[r²SCAN] Hf substituted at the Ru position in non-crystalline Ru₅₀Ti₅₀, site-averaged (remark: not checked against measurements; a learned potential made the glass; some hops end in hardly any well; only 2 sites gave a value; sites were chosen for an easy hop of the host's atom): ΔE‡ for the hop into a neighboring Ru vacancy = 0.36 eV